{"compound": "orthorhombic CdTe", "space_group": "No. 61", "method": "r²SCAN+rVV10", "NN Cd–Te separation [Å]": 2.79}
{"compound": "Pd3V2S8", "space_group": "P-3m1", "method": "r²SCAN+rVV10", "electron mass m* in the basal (ab) plane [m_e]": 1.3, "electron effective mass me* along the c direction [m_e]": 0.70}
{"compound": "VBr2·2H2O", "space_group": "C2/m", "method": "HSE06", "largest absolute integrated magnetization in any V atomic sphere [Bohr magnetons]": 2.25}
{"compound": "orthorhombic Rb₂HfSeS₂", "space_group": "No. 63", "method": "r²SCAN+rVV10", "Rb 4p electron count per atom (filled states)": 6.0, "VBM-referenced center of mass of the occupied Rb 4p partial DOS [eV]": -10.51, "Hf 5d electron count per atom (filled states)": 2.7, "Se 4p electron count per atom (filled states)": 4.9, "VBM-referenced center of mass of the occupied Se 4p partial DOS [eV]": -1.13, "S 3p electron count per atom (filled states)": 4.9}
{"compound": "monoclinic C₁₁H₁₇NO₅", "space_group": "No. 4", "method": "r²SCAN+rVV10", "principal component of the electric field gradient at the nitrogen site [×10²¹ V/m²]": -7.96, "asymmetry parameter η of the N EFG tensor": 0.09, "magnitude of CQ(N) [MHz]": 3.94, "frequency of the uppermost N NQR line [MHz]": 3.04}
{"compound": "HfTi2Pd4As4", "space_group": "Pm", "method": "r2SCAN", "average Bader volume per Hf atom [Å^3]": 13.5, "average Bader volume per Ti atom [Å^3]": 10.7, "average Bader volume per Pd atom [Å^3]": 17.9, "average Bader volume per As atom [Å^3]": 20.3}
{"compound": "trigonal BaPbOsO₆", "space_group": "No. 149", "method": "r2SCAN", "volume [A^3/atom]": 17.0}
{"compound": "Ba2AlSbSe5", "space_group": "Cmc21", "method": "HSE06", "calculated minimum direct energy gap [eV]": 2.23, "calculated energy gap including spin-orbit interaction [eV]": 1.83, "calculated SOC-corrected minimum direct gap [eV]": 2.12}
{"compound": "tetragonal V₄WRu₅", "space_group": "No. 123", "method": "r2SCAN", "unscreened Drude plasma energy [eV]": 4.57, "unscreened plasma energy (minimum over polarisation directions) [eV]": 2.95, "lowest bulk plasmon energy [eV]": 10.68, "solar energy absorption of an opaque layer [%]": 36, "visible transmittance T_vis at a film thickness of 10 nm [%]": 11, "spectral extent of optical hyperbolicity [eV]": 0.00}
{"compound": "Li3TeI", "space_group": "P21/m", "method": "r²SCAN + spin-orbit coupling", "hole-band spin splitting [meV]": 0.00, "linear spin-splitting coefficient for holes [eV Å]": 0.00, "spin-orbit-induced spin splitting in the conduction band [meV]": 0.00, "spin-splitting parameter α of the conduction band [eV Å]": 0.00}
{"compound": "monoclinic C₁₀H₂₂Cl₄N₂Pd", "space_group": "No. 14", "method": "r²SCAN+rVV10", "electron effective mass me* along the c direction [m_e]": 10, "me* along b [m_e]": 14, "electron effective mass along the a axis [m_e]": 48}
{"compound": "monoclinic K₃AmF₇", "space_group": "No. 8", "method": "r2SCAN", "convex hull distance ΔE_hull [meV atom⁻¹]": 17, "cohesion energy [eV atom⁻¹]": 4.31, "mass per unit volume [g/cm³]": 3.95, "formation energy with SOC [eV atom⁻¹]": -3.354}